| Formula | Space group | Case | Method | Remark | Result |
|---|---|---|---|---|---|
| Ta3Cu5 | P4/mmm, No. 123 | +1.6% biaxial strain in the (001) plane | TASK | - | density of states within about 0.2 eV of the Fermi level 0.836 states/eV per atom |
| RuAlO4 | P2_1/c, No. 14 | - | r2SCAN | - | net magnetic moment 0.46 μB per atom |
| Na2InBiCl6 | R3, No. 146 | - | LDA (VWN) | - | hole mass (harmonic mean over directions) 1.811 m_e |
| W3TaB4 | Amm2, No. 38 | +2% biaxial strain in the (100) plane | BEEF-vdW | - | density of states within about 0.2 eV of the Fermi level 0.342 states/eV per atom |
| TiZr3SSe7 | P3m1, No. 156 | +3.6% biaxial strain in the (0001) plane | HSE06+D3 | - | lattice constant a 3.840 Å; lattice constant c 24.54 Å; density 4.803 g/cm³; mean distance to the nearest neighbour 2.658 Å; shortest distance from Ti to its first shell of neighbours 2.613 Å; longest distance from Ti to its first shell of neighbours 2.613 Å |
| C22H18N4O6S2 | P2_1/c, No. 14 | +0.5% uniaxial strain along [100] | MACE-MPA-0+D3(BJ) (machine-learned potential) | - | energy relative to the unstrained cell 0.037 meV/atom; uniaxial stress, positive in tension 0.213 GPa |
| Cu6Fe2GeS8 | P-4m2 | - | MACE-MPA-0 (machine-learned potential) | not the ground state | bulk modulus 69 GPa |
| Ag2TiTe3 | Cmc21 | - | r2SCAN | doubtful: it includes the strain energy of another functional's geometry | formation energy -0.35 eV per atom |
| Hf3Ni3Ge2Si | P-62m, No. 189 | +1.2% biaxial strain in the (10-10) plane | PBEsol | - | volume 14.8 Å³ per atom |
| B5AlN4As2 | R3, No. 146 | - | HSE06 | doubtful: it includes the strain energy of another functional's geometry | formation energy -0.44 eV per atom |
| HgGeS | P3m1, No. 156 | - | v2-sregTM | - | onset of strong absorption (10 per μm) 1.413 eV; reflectance at 589 nm 39.03 %; refractive index at 589 nm 3.554; extinction coefficient at 589 nm 1.606; refractive index at 193 nm 1.464; extinction coefficient at 193 nm 2.121 |
| NiSi2 | Fm-3m, No. 225 | - | LDA | - | density of states within about 0.2 eV of the Fermi level 0.294 states/eV per atom; mean Fermi velocity 6.610 10⁵ m/s; shear modulus (Hill average) 54.35 GPa; Young's modulus (Hill average) 147.0 GPa; elastic constant C11 207.6 GPa; elastic constant C12 145.2 GPa |
| CdGa4As4Se | Cm, No. 8 | on the lattice of CdGa4P4Se | HSE06 | - | mean distance to the nearest neighbour 2.397 Å; mean distance from the As site to its 4 nearest neighbours 2.400 Å |
| Mn2Au5 | C2/m, No. 12 | spins alternating (010) planes | r2SCAN | - | density of states within about 0.4 eV of the Fermi level 0.342 states/eV per atom; largest spin moment on one atom 4.270 μB; energy relative to the ferromagnetic start 74.66 meV per Mn atom |
| UGe2 | Cmmm, No. 65 | +4.5% biaxial strain in the (100) plane | PBEsol | - | longest distance from U to its first shell of neighbours 3.500 Å; strain normal to the (100) plane -3.490 % |
| ScTiPd6 | P4/mmm, No. 123 | +2% biaxial strain in the (001) plane | HSE06 | - | calculated band gap 0.00 eV |